Calculated properties

Within transition-state theory on r²SCAN+rVV10, the reaction [C5H13O2Si]* + Mo(PhEt)2 → [C5H13O2Si]Mo(PhEt)* + PhEt (Mo(PhEt)2 = bis(ethylbenzene)molybdenum) at a full inhibitor layer of trimethoxy(propyl)silane (bound by Si(nPr)(OMe)3 + H* → SiC5H13O2* + CH4O; 2.8 per nm²) on amorphous SiO2 with 4.1 OH/nm² (1.45 nm² supercell, gas pressure 10 Pa) (remark: not checked against measurements; from a constrained structure, not a true saddle; one patch of a glass that a learned potential made; the slab has a lower form; with estimated vibrations) is found to have a log10 of net reaction events per site per second at 150 °C, disregarding competing reactions of -29.3, a log10 of net reaction events per site per second at 250 °C, disregarding competing reactions of -24.0 and a log10 of net reaction events per site per second at 350 °C, disregarding competing reactions of -20.5.